Simulation summary

crystal; system; method; remark; result
N on O's site in amorphous In-Ga-Zn oxide (In:Ga:Zn = 3:1:2); at an O site originally bonded to In at 2.08 Å, In at 2.16 Å, In at 2.20 Å, In at 2.28 Å; DD-PBE0; "a learned potential made the glass; not checked against measurements, and a related check on crystals missed; a single hole may be bound too weakly; one site in one model"; correlation energy U including structural relaxation 0.02 eV
Ag atom dissolved interstitially in amorphous Ru37Ta37N26; starting positions at the largest voids, after relaxation, mean over sites; RPBE on r2SCAN geometries; "not checked against measurements; a learned potential made the glass"; formation energy with μ_Ag = E(bulk Ag) 2.33 eV
gaseous Fe(CO)3(N2); name: tricarbonyl(dinitrogen)iron; PBE0-D3(BJ)//ωB97X-D3(BJ); "not checked against measurements; a ground state's spin is unsure"; AIE 7.05 eV
amorphous InGaZnO4 (cooled at 270 K/ps); O atom (bonded to 1 Ga and 2 Zn at 1.79 to 1.96 Å), defect-free, quenched sample 7; LAK on r2SCAN geometries; "such values missed their lab check; a learned potential made the glass"; C_Q(¹⁷O) 5.17 MHz